compound	case	functional	remark	result
reaction Pt(MeCp)(CH3)3(g) + 9 N2H4(g) → Pt(s) + 9 HCN(g) + 8 H2(g) + 9 NH3(g)	-	rev-vdW-DF2	this method missed its lab check, putting depositions too far uphill	electronic energy of reaction 2.04 eV; Gibbs reaction energy at 200 °C, all gases at 1 bar each -11.29 eV; Gibbs reaction energy at 300 °C, all gases at 1 bar each -13.52 eV; Gibbs reaction energy at 400 °C, all gases at 1 bar each -15.78 eV
amorphous In-Zn oxide (In:Zn = 2:1)	O atom (bonded to 3 In and 1 Zn; 3.55 Å from the defect) at interstitial H (charge -1; as H on metal; nearest metals Zn at 1.6 Å, Zn at 2.4 Å, In at 2.7 Å, In at 3.3 Å and In at 3.4 Å)	r²SCAN	not checked against measurements; a learned potential made the glass; usually not the lowest form at this charge; without the cell's charged background, about 0.2 eV higher per unit of positive charge; with the core hole its sign may differ	initial-state O 1s core-level binding energy shift relative to the O average in the defect-free film -0.28 eV; O 1s BE shift (initial state only, same atom, defective minus pristine) -0.02 eV